| crystal | symmetry | theory | remark | enthalpy of formation [eV/atom] | expt. |
|---|---|---|---|---|---|
| Ag2GeS3 | Cmc21 | revTPSS | - | -0.14 | formation enthalpy = -198 kJ/mol (298 K, EMF) |
| orthorhombic Zn2PN3 | #36 | rVV10 | - | -0.40 | - |
| perovskite LaRhO3 | - | HSEsol | - | -2.39 | - |
| δ′-LiAl3 | #221 | LDA | - | -0.11 | - |
| chromite (FeCr2O4) | - | vdW-DF3-opt2 | - | -1.86 | formation enthalpy = -1444.7 kJ/mol (chromite, 298 K) |
| orthorhombic YNiSi3 | #65 | PBE | - | -0.70 | - |
| orthorhombic Ag4V2O7 | #61 | PBE+U | it relaxed far from the starting structure | -1.41 | - |
| cubic Tl3TaS4 | #217 | revTPSS | - | -0.64 | - |
| triclinic Na2Be4(B2O5)(BO3)2 | #1 | revTPSS | - | -2.49 | - |
| tetragonal MnSn2 | #140 | optB86b-vdW | - | -0.01 | formation enthalpy = -27.4 kJ/mol, or -0.0947 eV/atom (tetragonal, 298 K) |
| CoCO3 | R-3c | BEEF-vdW | - | -1.13 | formation enthalpy = -713 kJ/mol (298 K) |
| B2 PdAl | - | rVV10 | - | -0.82 | PdAl (phase not stated): formation enthalpy = -39 kcal/mol (298 K) |
| B1 YbTe | - | PBEsol | - | -1.54 | - |
| orthorhombic YNiAl2 | #63 | PBE | - | -0.66 | - |
| lakargiite (CaZrO3) | - | revPBE+D3 | - | -3.31 | formation enthalpy = -1766.9 kJ/mol (perovskite, 298.15 K) |
| rhombohedral NiCO3 | #167 | PBE+U | - | -1.57 | formation enthalpy = -694.5 kJ/mol (298.15 K) |